Calculated properties

r²SCAN+rVV10 gives a surface Al atom (bonded to 2 F and O, and to F of the adsorbate; level with the adsorbate-free surface's top heavy atom) beside reacted CF2 (split into CF (on Al and O) and F (on Al)) on amorphous Al2O3 with 7.2 F per nm² (coverage 0.90 per nm²) (remark: one small patch, and a learned potential made the glass; the surface is metastable, as it has a lower form; other products may be lower) a shortest Al–F bond of 1.64 angstrom, a max. Al-F bond distance of 1.80 angstrom, an Al-O bond distance of 1.76 angstrom and a r(Al_surf–F_ads) of 1.66 angstrom.